Computed values

When the recoil ejection of Ti from the surface of initially clean TiN(100) in which N is replaced by 2 O, 11.2 per square nanometre (one trajectory with 11.6 eV imparted along the outward normal to Ti lying 0.44 Å below the uppermost atom and held to the surface by 5 Ti-O bonds, 0.71 nm² surface cell at 0 K) is calculated with r2SCAN molecular dynamics, the rise of the Ti (at 90.08 fs) is 3.55 Å, the rise of the Ti (at 118.15 fs) is 4.02 Å and the rise of the Ti (at 157.45 fs) is 4.53 Å.